{"compound": "melt-quenched amorphous GeAsTeSe (atomic ratio Ge:As:Te:Se = 15:24:38:23)", "method": "r²SCAN+rVV10", "remark": "a learned potential made the glass", "gravimetric density [g/cc]": 4.983, "elastic modulus (E) [GPa]": 18.2, "⟨CN⟩": 2.57, "average bond distance [angstrom]": 2.554, "formation energy relative to the pure elements [eV/atom]": 0.00366}
{"compound": "melt-quenched amorphous SnGeTeSe (atomic ratio Sn:Ge:Te:Se = 6:28:45:21)", "method": "r²SCAN+rVV10", "remark": "a learned potential made the glass", "gravimetric density [g/cc]": 5.240, "elastic modulus (E) [GPa]": 22.4, "⟨CN⟩": 2.70, "average bond distance [angstrom]": 2.633, "formation energy relative to the pure elements [eV/atom]": -0.0506}
{"compound": "melt-quenched amorphous Al33.3Mg8.3O58.3", "method": "r²SCAN+rVV10", "remark": "a learned potential made the glass", "gravimetric density [g/cc]": 3.063, "elastic modulus (E) [GPa]": 148, "average number of nearest neighbors per cation": 4.55, "average bond distance [angstrom]": 1.847, "formation energy relative to the pure elements [eV/atom]": -3.17}
{"compound": "melt-quenched amorphous Al12.4Ti2.5Te20.5O64.6", "method": "DFT-r2SCAN", "remark": "a learned potential made the glass", "static dielectric constant": 16.2}
{"compound": "amorphous Si64H27N9 at 2.093 g/cm³", "method": "r²SCAN with HSE06's shift", "remark": "a learned potential made the glass; this method failed a lab check: refractive index", "n (λ = 633 nm)": 3.349}
{"compound": "amorphous La88Si12 oxynitride with 34% N", "method": "r²SCAN with HSE06's shift", "remark": "a learned potential made the glass", "calculated E_g (Tauc) [eV]": 3.14, "n (λ = 633 nm)": 2.308}
{"compound": "melt-quenched amorphous Si:H (54 at.% Si and 46 at.% H, mass density 1.951 g cm⁻³)", "method": "r²SCAN with HSE06's shift", "remark": "a learned potential made the glass; this method failed a lab check: refractive index", "n (λ = 633 nm)": 3.027}
{"compound": "melt-quenched amorphous SiTe (atomic ratio Si:Te = 49:51)", "method": "r²SCAN with HSE06's shift", "remark": "a learned potential made the glass; this method failed a lab check: Tauc gap, between like materials", "calculated E_g (Tauc) [eV]": 1.11}
{"compound": "melt-quenched amorphous Sn26.7Hf6.7O66.7", "method": "r²SCAN with HSE06's shift", "remark": "a learned potential made the glass", "calculated E_g (Tauc) [eV]": 2.76, "n (λ = 633 nm)": 2.064}
{"compound": "melt-quenched amorphous Zr17.5Ti12.3Ba5.3O64.9", "method": "r²SCAN with HSE06's shift", "remark": "a learned potential made the glass", "calculated E_g (Tauc) [eV]": 4.39, "n (λ = 633 nm)": 2.149}
{"compound": "melt-quenched amorphous Si19.2B13.5Zr2.8O64.4", "method": "r²SCAN with HSE06's shift", "remark": "a learned potential made the glass", "calculated E_g (Tauc) [eV]": 6.14, "n (λ = 633 nm)": 1.525}
{"compound": "melt-quenched amorphous Ta16Ge8Ti6.7O69.3", "method": "DFT-r2SCAN", "remark": "a learned potential made the glass", "static dielectric constant": 14.6}
{"compound": "melt-quenched amorphous Al18.9La13.6Ta5.3O62.1", "method": "DFT-HSE06", "remark": "a learned potential made the glass", "calculated electronic gap counting tail states [eV]": 5.18}
{"compound": "melt-quenched amorphous La19.5Al14.8Si4.7O60.9", "method": "DFT-HSE06", "remark": "a learned potential made the glass", "calculated electronic gap counting tail states [eV]": 5.25}
{"compound": "melt-quenched amorphous Hf18.4Ta9.5Si3.8O68.3", "method": "r²SCAN with HSE06's shift", "remark": "a learned potential made the glass", "calculated E_g (Tauc) [eV]": 4.96, "n (λ = 633 nm)": 2.026}
{"compound": "melt-quenched amorphous Bi12.6Pb12.3Te14.6O60.5", "method": "r²SCAN+rVV10", "remark": "a learned potential made the glass", "gravimetric density [g/cc]": 7.231, "elastic modulus (E) [GPa]": 30.5, "average number of nearest neighbors per cation": 4.58, "average bond distance [angstrom]": 2.249, "formation energy relative to the pure elements [eV/atom]": -1.23}
{"compound": "melt-quenched amorphous Hf24.4Zr3.8Lu3.4Al2.7O65.6", "method": "r²SCAN with HSE06's shift", "remark": "a learned potential made the glass", "calculated E_g (Tauc) [eV]": 5.49, "n (λ = 633 nm)": 2.049}
{"compound": "melt-quenched amorphous GeSiTeSe (atomic ratio Ge:Si:Te:Se = 40:21:21:18)", "method": "r²SCAN with HSE06's shift", "remark": "a learned potential made the glass", "n (λ = 1550 nm)": 4.017}
{"compound": "melt-quenched amorphous Hf34.8La2.6O40.7N21.9", "method": "r²SCAN+rVV10", "remark": "a learned potential made the glass", "gravimetric density [g/cc]": 9.660, "elastic modulus (E) [GPa]": 157, "average number of nearest neighbors per cation": 6.13, "average bond distance [angstrom]": 2.165, "formation energy relative to the pure elements [eV/atom]": -2.99}
{"compound": "melt-quenched amorphous Si24Al13.4Ca2O41.8N18.8", "method": "DFT-r2SCAN", "remark": "a learned potential made the glass", "static dielectric constant": 7.33}
{"compound": "melt-quenched amorphous Zn30.4In11.5Al4.1O53.9", "method": "r²SCAN with HSE06's shift", "remark": "a learned potential made the glass", "n (λ = 633 nm)": 2.049}
{"compound": "melt-quenched amorphous GeSiTeSe (atomic ratio Ge:Si:Te:Se = 22:8:63:7)", "method": "DFT-r2SCAN", "remark": "a learned potential made the glass", "static dielectric constant": 17.7}
{"compound": "amorphous Ta58Si25Hf17 oxide", "method": "DFT-r2SCAN", "remark": "a learned potential made the glass", "static dielectric constant": 12.5}
{"compound": "a-FeTaCoSi (atomic ratio Fe:Ta:Co:Si = 53:18:10:19)", "method": "DFT-r2SCAN", "remark": "a learned potential made the glass", "gravimetric density [g/cc]": 9.501, "⟨CN⟩": 12.4, "average bond distance [angstrom]": 2.638, "formation energy relative to the pure elements [eV/atom]": -0.0724}
{"compound": "melt-quenched amorphous Zn27.1Sn15.3O57.6", "method": "r²SCAN with HSE06's shift", "remark": "a learned potential made the glass", "n (λ = 633 nm)": 2.105}
{"compound": "melt-quenched amorphous Hf36.6O43.7N19.7", "method": "r²SCAN+rVV10", "remark": "a learned potential made the glass", "gravimetric density [g/cc]": 9.885, "elastic modulus (E) [GPa]": 162, "average number of nearest neighbors per cation": 6.06, "average bond distance [angstrom]": 2.123, "formation energy relative to the pure elements [eV/atom]": -3.06}
{"compound": "melt-quenched amorphous BC:H (44 at.% B, 10 at.% C and 46 at.% H, mass density 1.953 g cm⁻³)", "method": "r²SCAN with HSE06's shift", "remark": "a learned potential made the glass; this method failed a lab check: refractive index", "n (λ = 633 nm)": 2.787}
{"compound": "amorphous Sb38Ge23Se39", "method": "r²SCAN with HSE06's shift", "remark": "a learned potential made the glass; this method failed a lab check: Tauc gap, between like materials", "calculated E_g (Tauc) [eV]": 0.551}
{"compound": "melt-quenched amorphous Hf23.4Si13.1O44.4N19", "method": "r²SCAN+rVV10", "remark": "a learned potential made the glass", "gravimetric density [g/cc]": 7.353, "elastic modulus (E) [GPa]": 140, "average number of nearest neighbors per cation": 5.31, "average bond distance [angstrom]": 2.001, "formation energy relative to the pure elements [eV/atom]": -2.80}
{"compound": "melt-quenched amorphous GeAsTeSe (atomic ratio Ge:As:Te:Se = 18:41:27.5:13.5)", "method": "DFT-HSE06", "remark": "a learned potential made the glass", "calculated E_g (without band tails) [eV]": 1.55}
{"compound": "melt-quenched amorphous Si24.5Sr13.2O62.3", "method": "r²SCAN+rVV10", "remark": "a learned potential made the glass", "gravimetric density [g/cc]": 3.221, "elastic modulus (E) [GPa]": 60.5, "average number of nearest neighbors per cation": 4.99, "average bond distance [angstrom]": 2.091, "formation energy relative to the pure elements [eV/atom]": -3.13}
{"compound": "amorphous Si68Al32 oxynitride with 25% N", "method": "DFT-r2SCAN", "remark": "a learned potential made the glass", "static dielectric constant": 6.42}